Calculated properties

bare (0001) face of ruthenium, reaction [C6H6N]* + HfCp2Me2 → Me* + [C6H6N]Hf(C5H5)2Me* (HfCp2Me2 = bis(cyclopentadienyl)dimethylhafnium) at a full inhibitor layer of aniline (bound by aniline → C6H6N* + ½ H2; 1.9 per nm²), 1.57 nm² supercell, gas pressure 10 Pa | transition-state theory on optB88-vdW//r2SCAN+rVV10 (remark: not checked against measurements; from a constrained structure, not a true saddle; with estimated vibrations) | log10 of the rate constant of the reaction from the adsorbed state in s⁻¹ (250 °C): 9.9